β-Si₃N₄(0001) surface with 6.0 NH₂/nm² and 6.0 NH/nm², reaction N-AlEt2* + NH3 + NH3 → N-AlEt(NH2)* + C2H6 + NH3 (co-reactant's ligand exchange; following N-H* + AlEt3 → N-AlEt2* + C2H6; the grafted Al is bonded to one N and two NH2 of the surface), 1.50 nm² cell
functional: r2SCAN+rVV10
change in zero-point energy from the separated reactants to the transition state: 0.07 eV
zero-point energy correction to the reaction energy (separated reactants to separated products): 0.08 eV

α-quartz silicon(IV) oxide, Mg atom occupying a Si lattice site next to a Sn atom occupying a Si lattice site, charge -1, spin 1/2, about C1 symmetry, nucleus: Mg with 4 O at 1.82 to 2.01 Å, part of the defect, 2.01 Å from the atom with the most spin
functional: PBEsol on HSE06 geometries
remark: HSE06, which gave the structure, may spread the hole too far
C_Q(²⁵Mg): 20.5 MHz
spin density integrated over the atom's Voronoi cell: -0.006 electrons

gaseous SbS2, name: antimony disulfide
functional: binary-encounter-Bethe (BEB) theory on G0W0 levels//ωB97X-D3(BJ)
remark: not checked against measurements
total cross section for ionization by electron impact at 10 eV: 0.214 Å²
total cross section for ionization by electron impact at 12 eV: 1.46 Å²
total cross section for ionization by electron impact at 15 eV: 3.95 Å²
total cross section for ionization by electron impact at 20 eV: 7.21 Å²
total cross section for ionization by electron impact at 30 eV: 11.0 Å²
total cross section for ionization by electron impact at 50 eV: 13.0 Å²

diffusion of the pair of substitutional Cr and a vacancy on Al sites in bulk CsCl-type IrAl
functional: r2SCAN
remark: not checked against measurements
migration energy: 3.56 eV